Simulation summary

Compound; Symmetry; Case; Functional; Remark; Result
ordered Ba0.8Sr0.2; #87; -; PET-MAD-S 1.6 (machine-learned potential); without LO-TO splitting; highest Γ-point phonon frequency 79 cm-1
ordered In0.2Al0.8; #139; neutral interstitial B (B_i), 25-atom supercell; LDA; doubtful: the k-mesh, or the interpolation on it, may be too coarse; DOS near EF (about ±0.4 eV) 0.422 states/eV per atom
ordered Ba2ScTa0.5Nb0.5O6; #139; -; LDA; -; cell volume per atom 13.4 Å³/atom
MgLiBi; #216; (110)-oriented surface, 9.2 Å thick film; r2SCAN; doubtful: the cells may differ in a second way, such as a distortion that only some of them made, so their differences needn't come from the stated change; surface energy per unit area -0.14 J m-2